Computed values

Calculations on the (110) surface of half-Heusler TbNiSb (F-43m) (ending in TbNiSb over TbNiSb) with r²SCAN yield a surface energy σ of 1.37 J m⁻².
With r²SCAN with HSE06 band edges, we obtain for a Mn dopant on a Zr site (Mn_Zr) in reidite (zirconium(IV) silicate) (I4₁/a) a number of unpaired electrons per defect of charge +2 of 3, a number of unpaired electrons per defect of charge +1 of 4, a number of unpaired electrons per defect of charge 0 of 3, a number of unpaired electrons per defect of charge -1 of 4 and a number of unpaired electrons per defect of charge -2 of 5.
With r²SCAN, we obtain for the (001) face of monoclinic CaMn₂Bi₂ (P2₁/m) (Bi termination above Mn) a work function Φ of 4.05 eV.
With r²SCAN with HSE06 band edges, we obtain for a Sr dopant on an Ag site (Sr_Ag) in maricite-type AgMgVO₄ (remark: further charges may be stable) an emission linewidth at room temperature for hole capture by the 0 charge state of 0.64 eV.
Calculations on a dilute Cu solute in tetragonal Fe2B (I4/mcm) with r²SCAN (remark: it replaces Fe; with a chemical potential of -0.19 eV for the replaced atom) yield a solution energy E_sol (elemental solute reference) of 0.69 eV.
With HSE06, we obtain for interstitial H (Hᵢ) in orthorhombic CaB₄S₇ (Pmn2₁) a trap level Et − Ev (1+/1−) of 1.81 eV and a trap depth Ec − Et (1+/1−) of 1.96 eV.
With r²SCAN+U, we obtain for the (110) face of orthorhombic MnFeO(BO₃) (Pnma) (half a layer of O termination above O, from the bulk band edges) an electron affinity of 3.92 eV.
With r²SCAN+U, we obtain for the (011) face of monoclinic SrCrP₂O₇ (P2₁/c) (Sr termination above half a layer of O, Cr and O, from the bulk band edges) a valence band maximum below the vacuum level of 3.77 eV.
With r²SCAN, we obtain for a randomly mixed alloy of Al₀.₇₅Ga₁.₂₅Se₃ (Cc) a cell volume per atom of 25.2 A^3/atom.
With r²SCAN, we obtain for the (011) face of orthorhombic Sc₃Mg₄Al (Immm) (half a layer of Sc termination above Mg, Mg, Sc and Al) a work function Φ of 3.54 eV.
With r²SCAN+U, we obtain for the (110) surface of GaMoO4 (I41md) (ending in half a plane of O over half a plane of O, GaMo, 2 O, 2 O and GaMo, from the bulk band edges) a valence band maximum below the vacuum level of 7.58 eV.
Calculations on the (011̄2) face of rhombohedral Ti₃Ru₄Zn (R3̄m) (half a layer of Ru termination above 2 Ti) with r²SCAN yield a work function Φ of 3.87 eV.
With r²SCAN with HSE06 band edges, we obtain for an O monovacancy (V_O) in rhombohedral Mg₃WO₆ (R3̄) (at (0.02, 0.2, 0.4), Wyckoff 18f) (remark: further charges may be stable) a ZPL energy for hole capture by the +1 charge state of 3.79 eV, a reorganization energy for hole capture by the q = +1 defect of 1.55 eV, a mean energy of the phonons coupled to hole capture by a centre of charge +1 of 57 meV, a lower bound on the Huang–Rhys factor S for hole capture in charge state +1 of 27.1, a classical barrier ΔEb for non-radiative hole capture in the +1 charge state of 0.81 eV and a vertical emission energy for radiative hole capture by the +1 state of 2.24 eV.
Calculations on the (101̄) face of monoclinic BiAl(BO₃)₂ (C2) (O termination above O and O) with r²SCAN yield a surface relaxation Δz of the outer O atoms (relative to the slab center, outward positive) of -0.39 Å.
With r²SCAN with HSE06 band edges, we obtain for a Mg dopant on a Cu site (Mg_Cu) in nowackiite (Cu₆Zn₃As₄S₁₂) (Wyckoff position 9b at (0.04, 0.59, 0), most favourable chemical potential limit for the defect) (remark: further charges may be stable) an E_f(q = +1, EF = E_VBM) of 0.28 eV, an E_f(q = 0, EF = E_VBM) of 1.32 eV and an E_f(q = -1, EF = E_VBM) of 2.30 eV.
With HSE06, we obtain for the (101) face of orthorhombic dicalcium germanide (Pnma) (CaGe termination above Ca, from the bulk band edges) an electron affinity of 2.46 eV.
Calculations on a C monovacancy (V_C) in monoclinic C₁₄H₈Cu₂N₆O (C2/c) (at (0.05, 0.29, 0.44), Wyckoff 8f) with DD-RSH-CAM (remark: further charges may be stable) yield a trap level Et − Ev (0/1−) of 1.55 eV and a trap depth Ec − Et (0/1−) of 2.12 eV.
With HSE06, we obtain for a pair made of a Sb dopant on a Si site and a Si monovacancy (Sb_Si–V_Si) in zinc-blende SiGe (chemically ordered alloy) (remark: Sb_Si–v_Si(0) can rearrange into a lower defect; Sb_Si–v_Si can rearrange into a lower defect; another spin is within 0.1 eV) a net spin moment at charge 0 of 1 μ_B.
Calculations on a pair made of substitutional C and substitutional Ga (C_Ge–Ga_Ge) in germanium-I with r²SCAN yield an energy of the lowest-lying structure found with net charge -1 and pair distance 4.01 Å, referenced to the closest pair of 0.28 eV, an energy of the lowest-lying structure found with net charge -1 and pair distance 4.71 Å, referenced to the closest pair of 0.35 eV and an energy of the lowest-lying structure found with net charge -1 and pair distance 5.68 Å, referenced to the closest pair of 0.32 eV.
Calculations on the (112) face of tetragonal Ba₅In₂Bi (I4/mcm) (2 Ba termination above Ba and, on the other side, Ba termination above 2 Ba) with r²SCAN yield a surface energy averaged over both terminations of 0.42 J m⁻² and a mean direction-averaged surface stress (tensile positive) of 0.5 N/m.
Calculations on the (112) face of α-iron(II) sulphate (Cmcm) (O termination above O) with r²SCAN+U yield an E_CBM − ESS (lowest unoccupied surface state) of 0.31 eV and a direction-averaged surface stress (tensile positive) of 0.8 N/m.
With r²SCAN+rVV10 with HSE06 band edges, we obtain for a Li dopant on a Cd site (Li_Cd) in rhombohedral MgCd₄Te₅ (R3m) (at (0, 0, 0.4) on Wyckoff site 3a, growth optimized to form this defect) (remark: further charges may be stable) an E_f(q = +1, EF = E_VBM) of 1.39 eV and an E_f(q = -1, EF = E_VBM) of 1.10 eV.
With HSE06, we obtain for a pair made of a C dopant on a N site and a P dopant on a Si site (C_N–P_Si) in β-trisilicon tetranitride a binding energy of the complex (p-type limit, EF = Ev, > 0 is attractive) of -0.29 eV, a binding energy of the complex (EF = Ev + Eg/2, > 0 is attractive) of 1.52 eV and a binding energy of the complex (neutral pair from neutral constituents, > 0 is attractive) of 4.19 eV.
Calculations on a random alloy of Pb0.867Zn0.133Te (Fm-3m) with r²SCAN+rVV10 yield a cell volume per atom of 33.4 A^3/atom.